First-principles data

* Ba2WInO6 [Fm-3m]: r²SCAN average volume per atom 14.2 Å3/atom
* Sc3O [P6322]: PET-OMAD-S (machine-learned potential) average volume per atom 17.1 Å3/atom
* Ir2Si [I4/mmm], on the lattice of Pt2Si: MACE-MPA-0 (machine-learned potential) (remark: doubtful) polycrystalline shear modulus in the Voigt-Reuss-Hill approximation 91.52 GPa, Young's modulus (Voigt–Reuss–Hill average) 238.6 GPa, elastic constant C11 405.1 GPa, elastic constant C12 101.1 GPa, elastic constant C44 64.35 GPa, ν_H 0.303
* NaZrPO5 [C2/c], +2.4% biaxial strain parallel to (001): r²SCAN distance from phosphorus to the furthest atom in its first coordination sphere 1.546 Å, relative change in the (001) interplanar spacing -1.730 %
* TiMo2Ni [R-3m]: PBEsol density of states N(E) averaged over approximately E_F ± 0.2 eV 1.283 states/eV per atom, mean Fermi speed 2.745 10⁵ m/s
* C8H6Se2 [P2_1/c], at p = 3 GPa: PET-OMat-S+D3(BJ) (machine-learned potential) softest optical mode frequency at q = 0 (negative if unstable) 43.68 cm-1
* ZnAuSb [P63mc], +1.5% biaxial strain in the (0001) plane: HSE06 calculated bandgap energy 0.00 eV
* beta-O [R-3m], -1% biaxial strain in the (0001) plane: HSE06+D3 (remark: doubtful: two programs disagree under rVV10) average volume per atom 18.8 Å3/atom
* ZrTaI6 [P-31m]: r2SCAN+D3(BJ) (remark: doubtful: a missing or small moment may come from starting with too little spin, or none) density of states N(E) averaged over approximately E_F ± 0.2 eV 0.815 states/eV per atom
* PtNi7 [P-6m2], +1.2% biaxial strain parallel to (0001): r2SCAN+rVV10 magnetization M 0.72 μB/atom
* W2MoS4Te2 [Cm], +1% uniaxial strain along [010]: HSE06+D3(BJ) calculated bandgap energy 1.24 eV
* MnFe2SiGe [Pmma]: HSEsol (remark: doubtful: it includes the strain energy of another functional's geometry) ΔE vs. P2/m order 7.692 meV per atom
* Pb6SnSTe6 [R3m]: HSE06 calculated direct band gap 0.884 eV
* C11H12FIN4O3 [P1], at 1 GPa: r2SCAN+D3(BJ) m_e* 1.71 m0
* AgCo8 [I4/mmm]: LDA density of states N(E) averaged over approximately E_F ± 0.2 eV 1.031 states/eV per atom, degree of spin polarisation around E_F -66.14 %, maximum spin magnetic moment on a single atom 1.600 μ_B
* Al2Se3 [Pna2_1], at p = 3 GPa: GW (G0W0 from r2SCAN) calculated direct band gap 1.916 eV; vs measured: Al2Se3 (defect wurtzite, P63mc) at ambient pressure: band gap 3.1 eV (300 K)